SevenNet-0 (machine-learned potential) run on ZnInF5 (space group C2/c), neutral V_In, 28-atom host supercell, chemical potentials taken from the elemental phases finished: energy of formation = 11.5 eV
DFT-LDA run on InGa2Te3, neutral Ga_Te (site 6 of 6) in a sheet, 36-atom host supercell, chemical potentials taken from the elemental phases (remark: doubtful: it includes the strain energy of another functional's geometry) finished: energy of formation = 2.9 eV